Simulation summary

| Formula | Space group | Case | Method | Remark | Result |
|---|---|---|---|---|---|
| BaPd2Al | R-3m | neutral Pd vacancy, 52-atom cell | r²SCAN+rVV10 | - | electronic density of states near the Fermi level (within about 0.4 eV) 0.454 states/eV per atom |
| Sr3Zr2RuO9 | P4/mmm | neutral Ru interstitial, 30-atom cell | GGA-PBEsol | - | electronic density of states near the Fermi level (within about 0.4 eV) 0.313 states/eV per atom; spin polarisation in the vicinity of the Fermi level -35.98 %; total magnetization of the cell 4.038 Bohr magnetons; highest spin magnetic moment among all atomic sites 1.010 Bohr magnetons |
| La2Ir3PdAl4 | P-4m2 | neutral Al-on-Pd antisite, 40-atom cell | r²SCAN | - | electronic density of states near the Fermi level (within about 0.4 eV) 0.613 states/eV per atom |
| Ni2Pd2CuAg | P-1 | - | LDA | - | electronic density of states near the Fermi level (within about 0.4 eV) 1.382 states/eV per atom; spin polarisation in the vicinity of the Fermi level -42.86 %; highest spin magnetic moment among all atomic sites 0.536 Bohr magnetons |
| Ca2AgPdZn | C2/c | - | r²SCAN+SOC | - | electronic density of states near the Fermi level (within about 0.4 eV) 0.475 states/eV per atom |
| A15 Mo3Pt | Pm-3n | substitutional vanadium on the Mo site, site fraction 1/24 | r²SCAN+SOC | - | electronic density of states near the Fermi level (within about 0.4 eV) 0.967 states/eV per atom |
| FePd2O6 | - | Pt substituting for Pd in a sheet, 1 in 8 | HSE | doubtful: the result may owe much to the strain of another method's geometry | electronic density of states near the Fermi level (within about 0.4 eV) 0.006 states/eV per atom; total magnetization of the cell 8 Bohr magnetons; highest spin magnetic moment among all atomic sites 3.003 Bohr magnetons |
| AgCu3Zn4 | P4/mmm | Zn_Cu^{0} center (site 3 of 3), supercell of 32 atoms | r²SCAN+SOC | - | electronic density of states near the Fermi level (within about 0.4 eV) 0.243 states/eV per atom |
| Ti5TaSb2 | P-4m2 | - | r²SCAN | - | electronic density of states near the Fermi level (within about 0.4 eV) 1.296 states/eV per atom |
| Sr2Ag4SnGe3 | C222 | Pb_Ag center (site 1 of 3), site fraction 1/12 | r²SCAN+rVV10+SOC | - | electronic density of states near the Fermi level (within about 0.4 eV) 0.347 states/eV per atom |
| LaAs5 | P21/m | neutral La vacancy, 36-atom cell | GGA-PBEsol | - | electronic density of states near the Fermi level (within about 0.4 eV) 0.294 states/eV per atom |
| YRuIrB2 | I-4m2 | Ni_Ru center, site fraction 1/5 | r²SCAN | - | electronic density of states near the Fermi level (within about 0.4 eV) 0.289 states/eV per atom |
| Ga3N2As | P3m1 | - | GAM | - | electronic density of states near the Fermi level (within about 0.4 eV) 0.086 states/eV per atom |
| TiTaCo2 | P4/mmm | V_Co^{0} center, supercell of 32 atoms | GGA-PBEsol | - | electronic density of states near the Fermi level (within about 0.4 eV) 0.870 states/eV per atom |
| NbNiSi2 | P4/nmm | neutral Si-on-Nb antisite, 32-atom cell | r²SCAN | - | electronic density of states near the Fermi level (within about 0.4 eV) 0.473 states/eV per atom; spin polarisation in the vicinity of the Fermi level -18.36 %; highest spin magnetic moment among all atomic sites 0.408 Bohr magnetons |
| Pt5AlSn | P4/mmm | Pt_i^{0} center, supercell of 28 atoms | GGA-PBEsol | - | electronic density of states near the Fermi level (within about 0.4 eV) 0.443 states/eV per atom |
| Ti4C2PSe | P-6m2 | Ge substituting for C, 1 in 8 | r²SCAN | - | electronic density of states near the Fermi level (within about 0.4 eV) 0.419 states/eV per atom |
| Hf2Cr3Mn | R-3m | neutral Cr vacancy, 24-atom cell | r²SCAN | - | electronic density of states near the Fermi level (within about 0.4 eV) 0.866 states/eV per atom |
| Y8Sn5Bi | I-4 | Y_Sn^{0} center (site 2 of 2), supercell of 28 atoms | HSE | - | electronic density of states near the Fermi level (within about 0.4 eV) 0.587 states/eV per atom |
| Zr6MnPb2 | P-62m | - | GGA-PBEsol | - | electronic density of states near the Fermi level (within about 0.4 eV) 1.038 states/eV per atom; shear modulus (VRH average) 39.05 GPa; VRH-averaged elastic modulus E 104.5 GPa; elastic constant C11 154.1 GPa; elastic constant C12 76.55 GPa; elastic constant C13 93.56 GPa |
| Y3MoC3 | Cmcm | - | r²SCAN+rVV10 | - | electronic density of states near the Fermi level (within about 0.4 eV) 0.412 states/eV per atom |
| Ca3PbCu4As4F4 | I4mm | - | LDA | - | electronic density of states near the Fermi level (within about 0.4 eV) 0.391 states/eV per atom |
| Zr2Se | P63/mmc | Te_Se center, site fraction 1/8 | HSE | - | electronic density of states near the Fermi level (within about 0.4 eV) 0.433 states/eV per atom |
| alpha-Ti | P63/mmc | Ir_Ti center, site fraction 1/36 | optPBE-vdW | - | electronic density of states near the Fermi level (within about 0.4 eV) 1.383 states/eV per atom |